Computed values

Crystal, Case, Method, Remark, 0 K thermochemical limit for the reaction [eV]
gas-phase dissociative electron attachment e⁻ + Pd(OH)(Me-amd) → Pd(Me-amd) + OH⁻, "Me-amd: N,N'-dimethylacetamidinato", PBE0-D3(BJ)//ωB97X-D3(BJ), not checked against measurements, 1.33
gas-phase dissociative electron attachment e⁻ + Sb(SiMe3)Cl2 → SbCl2 + SiMe3⁻, -, CCSD(T)//ωB97X-D3(BJ), not checked against measurements, 1.63
gas-phase dissociative electron attachment e⁻ + SbH(iPr)2 → Sb(iPr)2 + H⁻, -, PBE0-D3(BJ)//ωB97X-D3(BJ), not checked against measurements, 2.16
the gas-phase ion-pair formation e⁻ + ReO2(NMe2) → ReO2⁻ + NMe2⁺ (rearranged) + e⁻, -, B2GP-PLYP-D3(BJ)//ωB97X-D3(BJ), not checked against measurements, 8.02
gas-phase dissociative ionization e⁻ + MoOCl(NMe2) → MoOCl + NMe2⁺ (rearranged) + 2 e⁻, -, PBE0-D3(BJ)//ωB97X-D3(BJ), not checked against measurements; a ground state's spin is unsure, 9.16
gas-phase ion-pair formation e⁻ + GaF3(SMe2) → GaF3⁻ + Me2S⁺ + e⁻, -, CCSD(T)//ωB97X-D3(BJ), not checked against measurements, 8.19
gas-phase dissociative ionization e⁻ + Se(NHMe)(NEtMe) → Se(NEtMe) + NHMe⁺ (rearranged) + 2 e⁻, -, B2GP-PLYP-D3(BJ)//ωB97X-D3(BJ), not checked against measurements, 7.91
gas-phase dissociative ionization e⁻ + Sb(OH)(OiPr)2 → Sb(OH)(OiPr) + OiPr⁺ (rearranged) + 2 e⁻, -, r2SCAN-D4//ωB97X-D3(BJ), not checked against measurements, 8.89
gas-phase ion-pair formation e⁻ + GaCl2(hmds) → GaCl2⁻ + hmds⁺ (rearranged) + e⁻, hmds: bis(trimethylsilyl)amido, ωB97M-V//ωB97X-D3(BJ), not checked against measurements, 6.39
the gas-phase ion-pair formation e⁻ + VH(NHMe)3 → V(NHMe)3⁺ + H⁻ + e⁻, -, B2GP-PLYP-D3(BJ)//ωB97X-D3(BJ), not checked against measurements, 7.93
gas-phase ion-pair formation e⁻ + Nb(iPr)F4 → Nb(iPr)F3⁺ + F⁻ + e⁻, -, r2SCAN-D4//ωB97X-D3(BJ), not checked against measurements, 9.22
gas-phase ion-pair formation e⁻ + Cu(hfac)2 → Cu(hfac)⁺ + hfac⁻ + e⁻, hfac: hexafluoroacetylacetonato, ωB97M-V//ωB97X-D3(BJ), not checked against measurements, 8.06
gas-phase dissociative electron attachment e⁻ + SnCl2(OEt) → SnCl(OEt) + Cl⁻, -, CCSD(T)//ωB97X-D3(BJ), not checked against measurements, -1.80
the gas-phase ion-pair formation e⁻ + Ta(NtBu)(NMe2)3 → Ta(NtBu)(NMe2)2⁻ + NMe2⁺ (rearranged) + e⁻, -, B2GP-PLYP-D3(BJ)//ωB97X-D3(BJ), not checked against measurements, 9.31
gas-phase dissociative electron attachment e⁻ + NbCl5(thf) → NbCl4(thf)⁻ + Cl, thf: tetrahydrofuran, PBE0-D3(BJ)//ωB97X-D3(BJ), not checked against measurements, 0.81
gas-phase ion-pair formation e⁻ + Ni(OH)(dmap) → Ni(OH)⁻ + dmap⁺ (rearranged) + e⁻, dmap: 1-dimethylamino-2-propoxo, B2GP-PLYP-D3(BJ)//ωB97X-D3(BJ), not checked against measurements; a ground state's spin is unsure, 8.04
gas-phase ion-pair formation e⁻ + Ta(NtBu)(NMe2) → Ta(NtBu)⁻ + NMe2⁺ (rearranged) + e⁻, -, PBE0-D3(BJ)//ωB97X-D3(BJ), not checked against measurements, 9.03
the gas-phase dissociative electron attachment e⁻ + MgCp(SiH3) → Mg(SiH3) + Cp⁻, -, CCSD(T)//ωB97X-D3(BJ), not checked against measurements, 1.94
gas-phase dissociative electron attachment e⁻ + ZnEt2(OH2) → ZnEt(OH2)⁻ (as loosely held pieces) + C2H5, -, CCSD(T)//ωB97X-D3(BJ), not checked against measurements, 1.90
gas-phase dissociative ionization e⁻ + B(NMe2)2 → B(NMe2) + NMe2⁺ (rearranged) + 2 e⁻, -, CCSD(T)//ωB97X-D3(BJ), not checked against measurements, 8.95
the gas-phase dissociative ionization e⁻ + AlF3(thf) → AlF2(thf) + F⁺ + 2 e⁻, thf: tetrahydrofuran, CCSD(T)//ωB97X-D3(BJ), not checked against measurements, 24.55
gas-phase dissociative electron attachment e⁻ + CuCp(NH3) → Cu(NH3) + Cp⁻, -, CCSD(T)//ωB97X-D3(BJ), not checked against measurements, 1.84
gas-phase dissociative electron attachment e⁻ + SePh2 → SePh⁻ + Ph, -, PBE0-D3(BJ)//ωB97X-D3(BJ), not checked against measurements, 0.84
gas-phase ion-pair formation e⁻ + CoCp(CO)(thf) → CoCp(thf)⁻ (as loosely held pieces) + CO⁺ + e⁻, thf: tetrahydrofuran, PBE0-D3(BJ)//ωB97X-D3(BJ), not checked against measurements; a ground state's spin is unsure, 15.61